Computed values

PBEsol run on CdAs2 (I4122), at 1 GPa (remark: doubtful: the gap is so narrow that the bands may be inverted) finished: average electron effective mass = 0.20 m₀; vs experimental value: CdAs2 (I4122) at ambient pressure: electron mass 0.2 m_e
PBEsol run on InP, under uniaxial strain of +1.5% in the [001] direction finished: average electron effective mass = 0.04 m₀; vs experimental value: unstrained InP (F-43m): electron mass 0.077 m_e (at Γ)
PBEsol run on tetragonal BNO₄ (#82) finished: average electron effective mass = 2.04 m₀
GFN1-xTB (tight binding) run on cubic BAs (F-43m), -1.2% biaxial strain in the (111) plane finished: average electron effective mass = 0.35 m₀
PBEsol run on cubic Li₈Te₃O (#221) finished: average electron effective mass = 0.38 m₀
LDA run on AlSb finished: average electron effective mass = 0.33 m₀; vs experimental value: electron mass 0.4 m_e (zincblende)
PBEsol run on cristobalite-type BAsO₄, under an applied pressure of 9 GPa finished: average electron effective mass = 0.62 m₀
PBE run on calcite CaCO₃ (#167) finished: average electron effective mass = 1.81 m₀
mBJ run on InAlP2 (P3m1), on the lattice of GaAlP2 (remark: doubtful) finished: average electron effective mass = 0.39 m₀
PBEsol run on antifluorite Li₂Se (#225), under an applied pressure of 4 GPa finished: average electron effective mass = 0.35 m₀
r2SCAN run on rhombohedral BeZnSe₂ (#160), biaxial ε_∥ = +0.5%, (0001) plane (remark: doubtful) finished: average electron effective mass = 0.18 m₀
PBEsol run on tetragonal In₂AlPAs₂ (#119), lattice fixed to that of In₂GaPAs₂ finished: average electron effective mass = 0.05 m₀
SCAN run on rhombohedral ordered Ge₀.₅Si₀.₅C (#160), biaxial ε_∥ = +0.8%, (0001) plane finished: average electron effective mass = 0.31 m₀
PBE+D3 run on magnesite (MgCO₃) (#167) finished: average electron effective mass = 1.19 m₀
RPBE run on 3C-SiC, (110)-plane biaxial strain: +4.5%, cell clamped out of plane finished: average electron effective mass = 0.31 m₀; vs experimental value: unstrained SiC (3C, F-43m): electron mass 0.32 m_e (conductivity)
PBE run on KMgH3 (Pm-3m), -2.25% uniaxial strain along [111] finished: average electron effective mass = 0.36 m₀